double perovskite Ba2MnWO6 was studied in r2SCAN+U, where its rms displacement along one axis at 298 K (Ba) equals 0.081 Å, its rms displacement along one axis at 298 K (Mn) equals 0.073 Å, its rms displacement along one axis at 298 K (W) equals 0.056 Å and its rms displacement along one axis at 298 K (O) equals 0.094 Å.
3R β-CuSCN [R3m] was studied in r2SCAN meta-GGA, where its rms displacement along one axis at 298 K (Cu) equals 0.145 Å, its rms displacement along one axis at 298 K (C) equals 0.131 Å, its rms displacement along one axis at 298 K (N) equals 0.157 Å and its rms displacement along one axis at 298 K (S) equals 0.120 Å.
Within r2SCAN+U, monoclinic Li2MnO3 is found to have a rms displacement along one axis at 298 K (Li) of 0.109 Å, a rms displacement along one axis at 298 K (Mn) of 0.053 Å and a rms displacement along one axis at 298 K (O) of 0.067 Å.
Ba2B2O5 [P21/c] was studied in r2SCAN meta-GGA, where its rms displacement along one axis at 298 K (Ba) equals 0.100 Å, its rms displacement along one axis at 298 K (B) equals 0.098 Å and its rms displacement along one axis at 298 K (O) equals 0.120 Å.
monoclinic Cr3Se4 [C2/m] was studied in r2SCAN meta-GGA, where its rms displacement along one axis at 298 K (Cr) equals 0.084 Å and its rms displacement along one axis at 298 K (Se) equals 0.085 Å.
marcasite FeS2 [Pnnm] was studied in r2SCAN meta-GGA, where its rms displacement along one axis at 298 K (Fe) equals 0.050 Å and its rms displacement along one axis at 298 K (S) equals 0.056 Å.
K3Rh(C2O4)2Cl2·4H2O [C2/m] was studied in r2SCAN meta-GGA, where its rms displacement along one axis at 298 K (K) equals 0.168 Å, its rms displacement along one axis at 298 K (Rh) equals 0.112 Å, its rms displacement along one axis at 298 K (H) equals 0.235 Å, its rms displacement along one axis at 298 K (C) equals 0.133 Å, its rms displacement along one axis at 298 K (O) equals 0.163 Å and its rms displacement along one axis at 298 K (Cl) equals 0.144 Å.
GaCr4Se8 [F-43m] was studied in r2SCAN meta-GGA, where its rms displacement along one axis at 298 K (Ga) equals 0.098 Å, its rms displacement along one axis at 298 K (Cr) equals 0.107 Å and its rms displacement along one axis at 298 K (Se) equals 0.102 Å.
DyCuCd [P-62m] was studied in r2SCAN meta-GGA, where its rms displacement along one axis at 298 K (Dy) equals 0.095 Å, its rms displacement along one axis at 298 K (Cu) equals 0.103 Å and its rms displacement along one axis at 298 K (Cd) equals 0.098 Å.
Ho2O3 [Ia-3] was studied in r2SCAN meta-GGA, where its rms displacement along one axis at 298 K (Ho) equals 0.061 Å and its rms displacement along one axis at 298 K (O) equals 0.073 Å.
Within r2SCAN meta-GGA, Na2RuO3 [C2/c] is found to have a rms displacement along one axis at 298 K (Na) of 0.095 Å, a rms displacement along one axis at 298 K (Ru) of 0.058 Å and a rms displacement along one axis at 298 K (O) of 0.075 Å.
TiFeAl2 [F-43m] was studied in r2SCAN meta-GGA, where its rms displacement along one axis at 298 K (Ti) equals 0.072 Å, its rms displacement along one axis at 298 K (Fe) equals 0.077 Å and its rms displacement along one axis at 298 K (Al) equals 0.082 Å.